Simulation summary

MoSi₂ [No. 139], Fᵢ diffusion / r2SCAN+rVV10 on rescaled r2SCAN geometries (remark: not checked against measurements) / migration energy E_m within the (001) plane excluding ZPE 0.54 eV / diffusion barrier in the (001) plane with r2SCAN zero-point correction 0.51 eV
bare (101̄0) face of AlN, Cl atom (in Cl3Si; bonded to Si, and to Al of the surface; Cl-Si 2.14 Å, Cl-surface Al 2.42 Å) of the adsorbed product of the step Si2Cl6 → SiCl3* + SiCl3* (SiCl3 = trichlorosilyl), adsorption density 1.08 nm⁻² / PBEsol ΔSCF on r2SCAN+rVV10 geometries (remark: not checked against measurements; the product may have lower forms) / chemical shift ΔE_b of the chlorine 2p3/2 binding energy relative to chlorine bonded to silicon in Si₂Cl₆ vapour -0.71 eV